Calculated properties

rhombohedral CaPd4ZnGa2 in R-3m by r²SCAN → EFG tensor eigenvalue Vzz for Ca -1.88 ×10²¹ V/m², quadrupole asymmetry parameter for calcium 0.00, size of the Ca NMR quadrupolar coupling CQ 1.86 MHz, highest ν_NQR(Ca) 0.398 MHz, EFG tensor eigenvalue Vzz for Zn -1.65 ×10²¹ V/m², quadrupole asymmetry parameter for zinc 0.00
cubic RbPdF3 in Pm-3m by r²SCAN → EFG tensor eigenvalue Vzz for Rb 0.00 ×10²¹ V/m², EFG tensor eigenvalue Vzz for Pd 0.00 ×10²¹ V/m², EFG tensor eigenvalue Vzz for F 14.9 ×10²¹ V/m², quadrupole asymmetry parameter for fluorine 0.00
triclinic TlGeClF6 in P1 by r²SCAN → EFG tensor eigenvalue Vzz for Tl -14.5 ×10²¹ V/m², quadrupole asymmetry parameter for thallium 0.73, EFG tensor eigenvalue Vzz for Ge -5.96 ×10²¹ V/m², quadrupole asymmetry parameter for germanium 0.40, size of the Ge NMR quadrupolar coupling CQ 28.2 MHz, highest ν_NQR(Ge) 4.65 MHz
tetragonal La2RhPt3Sn4 in P-4m2 by r²SCAN → EFG tensor eigenvalue Vzz for La 3.84 ×10²¹ V/m², quadrupole asymmetry parameter for lanthanum 0.06, size of the La NMR quadrupolar coupling CQ 19.1 MHz, highest ν_NQR(La) 4.09 MHz, EFG tensor eigenvalue Vzz for Rh 0.30 ×10²¹ V/m², quadrupole asymmetry parameter for rhodium 0.00
cubic La2Pt2O7 in Fd-3m by r²SCAN → EFG tensor eigenvalue Vzz for La -16.1 ×10²¹ V/m², quadrupole asymmetry parameter for lanthanum 0.00, size of the La NMR quadrupolar coupling CQ 80.2 MHz, highest ν_NQR(La) 17.2 MHz
tetragonal VCrB4 in I-4m2 by r²SCAN → EFG tensor eigenvalue Vzz for V -1.31 ×10²¹ V/m², quadrupole asymmetry parameter for vanadium 0.00, size of the V NMR quadrupolar coupling CQ 1.64 MHz, highest ν_NQR(V) 0.352 MHz, EFG tensor eigenvalue Vzz for Cr -0.42 ×10²¹ V/m², quadrupole asymmetry parameter for chromium 0.35
monoclinic Ba3NF3 in P21/m by r²SCAN → EFG tensor eigenvalue Vzz for N 1.60 ×10²¹ V/m², quadrupole asymmetry parameter for nitrogen 0.22, size of the N NMR quadrupolar coupling CQ 0.789 MHz, highest ν_NQR(N) 0.635 MHz
CsZnCrCl6 in P312 by r2SCAN+U+rVV10 → EFG tensor eigenvalue Vzz for Cl -10.4 ×10²¹ V/m², quadrupole asymmetry parameter for chlorine 0.84, size of the Cl NMR quadrupolar coupling CQ 20.5 MHz, highest ν_NQR(Cl) 11.4 MHz